DFT results

We ran r2SCAN+U on Lu2Mn2O7 (space group Fd-3m) and found that its calculated band gap is 1.67 eV.

When Ni4TaNb3Sb4O24 (space group P2) is calculated with r2SCAN+U, the calculated band gap is 2.77 eV.